Computed values

A dilute O solute in Ti2V2C3 (C2/m) was studied in r2SCAN, where its heat of solution of O on C's site equals -4.62 eV, its heat of solution of O on C's site at saturation equals 0.67 eV and its change of volume by one atom of O on C's site equals -1.4 Å³.

Within r2SCAN, a dilute O solute in Zr2TaC3 (I4/mmm) is found to have a heat of solution of O on C's site of -4.94 eV, a heat of solution of O on C's site at saturation of 0.34 eV and a change of volume by one atom of O on C's site of -0.9 Å³.